DFT results

Zn2W3O8 (zinc tungsten oxide) (R-3m)
functional: r²SCAN+U
calculated smallest direct band-gap energy Eg,dir: 2.61 eV